Computed values

Compound & Functional & Remark & Result \\
\hline
GdGaO3(001)/CaMg2Bi2(10-11) interface & r2SCAN+rVV10 & - & work of interfacial separation 1.03 J/m^2; shortest distance across the interface 1.95 angstrom; interface dipole -0.90 eV \\
Sc on InP(110) & r2SCAN meta-GGA & - & energy per unit interface area -3.32 J/m^2 \\
AlInP2(112) [zincblende (110)]/ZnO(11-20) interface & r2SCAN+rVV10 & - & work of interfacial separation 1.29 J/m^2; shortest distance across the interface 1.67 angstrom; interface dipole 0.15 eV \\
P63/mmc Ti2AlN(0001) on C2/c LiTa3O8(110) & r2SCAN+rVV10 & - & shortest distance across the interface 1.90 angstrom; interface dipole -0.60 eV \\
V3Sn(110)/SrTiO3(110) interface & r2SCAN+rVV10 & this method failed a lab check: work of separation & work of interfacial separation 2.62 J/m^2 \\
Pd(111)/BaSiF6(11-20) contact & r2SCAN+rVV10 with HSE06 band edges & this method failed a lab check: a barrier's change between two metals on one substrate & n-type Schottky barrier 4.82 eV; p-type Schottky barrier 5.50 eV \\
crystalline ReW in contact with a-HfO2, with 4.5 O/nm² at the interface & r2SCAN with HSE06 band edges & a learned potential made the glass; doubtful & p-type Schottky barrier 3.276 eV \\
ZnSe(100) with a CuBr(100) overlayer, lattice match 2 & r2SCAN+rVV10 with dielectric-dependent hybrid r2SCAN band edges & not checked against measurements & valence band step from ZnSe to CuBr 0.71 eV; conduction band step from ZnSe to CuBr 0.64 eV \\